Calculated properties

Sc2InN3 (space group Immm, #71), -1.2% uniaxial deformation along [100]; HSE06; theoretical E_g (direct) 2.803 eV
TlPbI3 (space group Pm-3m); PBE0; theoretical E_g (direct) 2.629 eV; vs lab value: TlPbI3 (Cmcm): band gap 2.3 eV
tantalum dioxyfluoride (space group P4/mmm, #123), +0.75% uniaxial deformation along [110]; RPBE; theoretical E_g (direct) 2.519 eV; vs lab value: unstrained TaO2F (Pm-3m): optical gap 4.1 eV (powder, diffuse reflectance)
Ge3Si3N8 (space group R3, #146); HSE06@PBE; theoretical E_g (direct) 4.914 eV
lithium arsenide (space group I4/mmm, #139), using the Li3Sb cell parameters; optB88-vdW; theoretical E_g (direct) 1.337 eV
Si2GeSn (space group Pmm2, #25); PBE0; theoretical E_g (direct) 1.552 eV
GeSiO4 (space group Cmmm, #65), ε_biax = +0.5% in the (100) plane; GW (G0W0 from PBEsol); theoretical E_g (direct) 4.911 eV
BiSbSeTe2, sheet, +3.2% uniaxial strain in its plane, at right angles to a shortest lattice vector; HSE06@PBE; theoretical E_g (direct) 1.266 eV